DFT results

compound, system, functional, remark, result
a-InZnO (In:Zn = 1:1), "O atom (bonded to 1 In and 3 Zn; 3.14 Å from the defect) at an O vacancy with one H 3.6 Å away (charge -1; as H on metal; the missing O was bonded to 1 In and 3 Zn; the metals nearest to the vacant site are In at 2.0 Å, Zn at 2.1 Å, In at 2.4 Å, In at 2.6 Å and Zn at 3.1 Å)", HSE06 on r²SCAN geometries, "such values missed their lab check; a learned potential made the glass; it may ionize in a larger cell; metals trap two of the electrons, and in HSE06 such forms are almost never as stable as charge +1", ¹⁷O quadrupole coupling constant (C_Q) -3.17 MHz
a-InGaZnO (In:Ga:Zn = 1:4:1), "O atom (neighbours Ga at 1.85 Å (which has 4 O), Ga at 1.86 Å (4 O), In at 2.23 Å (5 O); 2.84 Å from the defect) at an O vacancy holding one H (charge +1; as H on metal; the missing O was bonded to 1 In and 2 Ga; nearest metals Ga at 2.1 Å, In at 2.5 Å, Ga at 2.6 Å, Ga at 3.2 Å and Ga at 3.4 Å)", r²SCAN, such values missed their lab check; a learned potential made the glass, ¹⁷O quadrupole coupling constant (C_Q) 5.96 MHz; ηQ 0.21
"(0001)-oriented wurtzite-phase ZnO, surface-hydroxylated to 5.6 bridging OH groups/nm²", "C atom (bonded to 2 H, C and Zn, and to Zn of the surface) of intact adsorbed ZnEt2, coverage 0.92 per nm²", r²SCAN on r²SCAN+rVV10 geometries, "the slab has an unscreened polarization field; at best metastable, as a reacted form is lower; a bond of the surface opens", "ground-state Bader charge of C -0.40 e; Bader atomic charge q(C) in the core-hole final state, hole charge counted -1.17 e; Bader electrons gained by the adsorbate upon core-hole creation (overestimates the charge transfer) 0.27"
the aqueous cleavage of the Ti-O bond of Ti(OH)3-OTi(OH)3 (a cluster model of TiO2) by H2SO4, "3 further explicit waters, etchant at 1 mol/L, its parts already together, a path on which the metal first binds the new group", r²SCAN-D4/SMD//B3LYP-D4, "this method missed its lab check; includes the metal's uptake of water; the metal may hold too few waters; forms with a further bridge, which can be much lower, were left out", "Gibbs free energy of the reactant complex relative to the separated reactants at 25 °C -36.1 kJ mol⁻¹; Gibbs free energy of the first intermediate (bond intact, new non-water ligand on the metal) relative to the separated reactants at 25 °C -50.3 kJ mol⁻¹; ΔG‡(TS2, H transfer) measured from the separated reactants at 25 °C -34.9 kJ mol⁻¹; relative free energy of the bond-intact second intermediate bearing a new non-aqua ligand on the metal (25 °C, sum of isolated reactants set to zero) -35.3 kJ mol⁻¹; ΔG(TS3, Ti–O cleavage) vs. separated reactants at 25 °C -13.8 kJ mol⁻¹; Gibbs free energy of the product complex relative to the separated reactants at 25 °C -22.1 kJ mol⁻¹"